First-principles data

C54 titanium disilicide in Fddd, No. 70, (100) surface, d_slab = 6.0 Å by PBE => vacuum work function 4.01 eV; vs lab value: TiSi2 (Fddd): work function = 3.95 eV
zincblende zinc(II) sulfide in F-43m, No. 216 by HSE06@PBE => computed bandgap energy 3.42 eV; vs lab value: band gap = 3.68 eV (zincblende, 300 K)
TiZrSrBaO6 in F-43m, No. 216 by SevenNet-l3i5+D3(BJ) (machine-learned potential) => B0 164 GPa
alpha-elemental iron by PBEsol => mean density of states in a window of roughly ±0.2 eV centred on EF 0.950 states/eV per atom, average Fermi velocity 4.166 10⁵ m/s, spin polarization around the Fermi energy 44.73 %, maximum local spin moment 2.086 Bohr magnetons; vs lab value: ordered moment = 2.18 μB (for Fe, spin moment, 3d plus 4s, neutron diffraction)
CoSnO2 in R-3m, No. 166 by r2SCAN => mean density of states in a window of roughly ±0.4 eV centred on EF 0.183 states/eV per atom
Zn6S5Se in P3m1, No. 156, sulfur-site arsenic (As_S) (site 1 of 5), doped with 6.67% arsenic by r2SCAN => computed widest band gap in the vicinity of the Fermi level 2.104 eV, computed E_LUMO − E_HOMO 0.000 eV
BiSbV2O8 in P422, No. 89 by PBE+U => reciprocal of the direction-averaged inverse hole effective mass 0.429 m0
Fe4O3F5 in Amm2, No. 38 by LAK => mean density of states in a window of roughly ±0.4 eV centred on EF 0.277 states/eV per atom, spin polarization around the Fermi energy 9.56 %, maximum local spin moment 4.099 Bohr magnetons
ordered NiGe0.5Si0.5 in P21/m, No. 11, (010) surface, d_slab = 8.4 Å by LDA => mean density of states in a window of roughly ±0.2 eV centred on EF 0.393 states/eV per atom
Pb3SnO4 in I4mm, No. 107 by PBE+D3(BJ) => V/N 19.6 Å³/atom
GaInS3 in C2/m, No. 12, (001) surface, d_slab = 7.0 Å by HSE06@PBE (remark: doubtful: a label or description may not fit the structure that was computed) => valence band maximum below the vacuum level 6.43 eV
ordered InP0.5As0.5 in Pmn21, No. 31, (100) surface, d_slab = 6.4 Å by WC => electron affinity χ 4.50 eV
TiSeTe in P3m1, No. 156, two-dimensional crystal, 2-layer slab by rev-vdW-DF2 => energy of cleavage 0.39 J/m²
ordered InAs0.75Sb0.25 in Pmm2, No. 25 by PBE => unit cell dimension a 4.445 Å, unit-cell parameter b 8.898 Å, lattice constant c 6.284 Å, ρ_calc 5.383 g/cm3, mean nearest-neighbor separation 2.698 Å, mean nearest-neighbour (NN) distance of arsenic for a coordination number of 4 2.690 Å
RuFe in Pm-3m by PBE => V/N 13.0 Å³/atom
Ti3Hf2CN4 in R3m, No. 160, nitrogen-site boron (B_N) (site 3 of 4), doped with 8.33% boron by r2SCAN => mean density of states in a window of roughly ±0.4 eV centred on EF 0.309 states/eV per atom